## ordered Sn$_{0.2}$Si$_{0.3}$Ge$_{0.5}$ (space group C2), under uniaxial strain of -3% in the [100] direction
PET-OMat-S (machine-learned potential) results
mean atomic volume: 24 Å3/atom

## La$_2$K$_2$Si$_3$O$_{10}$ (space group I4/mmm)
GGA-PBEsol results
elastic constant C$_{13}$: 74.92 GPa
elastic constant C$_{33}$: 131.1 GPa
elastic constant C$_{44}$: 51.71 GPa
ν (Hill average): 0.258
longitudinal wave velocity of the polycrystalline aggregate: 6.489 km s⁻¹
isotropic aggregate V$_S$: 3.708 km s⁻¹

## lonsdaleite Si, under biaxial strain of +3% in the (0001) plane
GGA-PBEsol results
ε$_⊥$ (normal to the (0001) plane): -0.966 %

## Ag$_2$NaPS$_4$ (space group I$\bar{4}$2m)
GGA-PBE results
theoretical minimum direct band gap: 2.029 eV

## ordered Hf$_{0.25}$Ti$_{0.75}$O$_2$ (space group C2/m)
HSE results
theoretical VBM–CBM gap: 3.4 eV

## ordered ZnS$_{0.5}$Se$_{0.5}$ (space group P3m1), under biaxial strain of +2% in the (0001) plane
HSE06@PBE results
theoretical minimum direct band gap: 2.519 eV

## Ta4MnS8 (space group P63/mmc), +2.4% biaxial strain in the (0001) plane
GGA-PBE results
remark: doubtful
density of states N(E) averaged over approximately E$_F$ ± 0.4 eV: 0.360 states/eV per atom
spin polarization near E$_F$: 20.57 %

## MoN (space group P6$_3$/mmc), -2.4% biaxial (0001) strain at constant perpendicular cell length
r²SCAN results
average distance from each atom to its closest neighbor: 2.127 angstrom
shortest Mo–neighbor distance in the first coordination shell: 2.108 angstrom
longest Mo–neighbour distance in the first coordination sphere: 2.182 angstrom

## Cr$_2$MoTiC$_2$ (space group P4mm)
SevenNet-0 (machine-learned potential) results
lowest optical phonon frequency at Γ (imaginary shown as negative): 107.2 cm⁻¹

## ordered Sn$_{0.2}$Si$_{0.8}$ (space group Cm), under biaxial strain of -1.2% in the (001) plane
GFN1-xTB (tight binding) results
E$_{strained}$ − E$_{unstrained}$: 3.273 meV/atom
mean in-plane normal stress in the tension-positive convention: -1.802 GPa

## V$_4$TaN$_5$ (space group P$\bar{6}$m2)
MS2 results
theoretical VBM–CBM gap: 0.0 eV

## Sn$_2$Ga$_2$Ni$_3$ (space group Cm), under uniaxial strain of +2% in the [100] direction
GGA-PBE results
theoretical VBM–CBM gap: 0.0 eV